First-principles data

Crystal; Space group; Theory; Poisson's ratio (Hill average); Longitudinal speed of sound in a polycrystal [km/s]; Transverse speed of sound in a polycrystal [km/s]; Elastic Debye temperature [K]
Mg4PbSiO8; F-43m, No. 216; optB88-vdW; 0.286; 6.765; 3.705; 549.7